Computed values

When SrNiO2 in Cmcm is calculated with DFT-r2SCAN, the calculated min. direct gap is 0.782 eV.

When a La dopant on a Ti site in 1T-TiSe₂ in P-3m1 (substitution level 1/9) is calculated with rev-vdW-DF2, the substitutional energy is 0.29 eV.

When a neutral Se monovacancy in MoSSe in P-6m2 (24-atom simulation cell, with respect to the elemental phases) is calculated with PET-OMat-S (machine-learned potential) (remark: doubtful: it includes the strain energy of another functional's geometry), the formation energy E_f is 2.69 eV.

We ran MACE-MPA-0 (machine-learned potential) on Ta₂NbAlCN₃ in Pmm2 (remark: doubtful: the cell and its end members may not have kept one structure) and found that its enthalpy of mixing ΔH_mix from the Pmm2 end members Nb₃AlCN₃ and Ta₃AlCN₃ is 0.978 meV atom⁻¹.

When Fe in Fm-3m is calculated with WC (remark: doubtful), the electronic DOS in a window of about ±0.2 eV centered on the Fermi energy is 1.645 states/eV per atom and the average band velocity magnitude at EF is 3.699 10⁵ m/s.

When a two-dimensional (2D) nanosheet of BiGaTa₂Se₈ in P2 (number of layers: 1) is calculated with PBE+D3(BJ), the ΔEf is -0.41 eV atom⁻¹.

We ran AM05 on the (11-20) facet of ScCu₂N₂Cl in P-6m2 (4.8 Å slab) and found that its calculated electronic band gap is 0.00 eV.

When the (010) facet of Ga₆PAs₅ in Cm (12.1 Å slab) is calculated with HSE06@PBE, the ionization energy is 5.31 eV.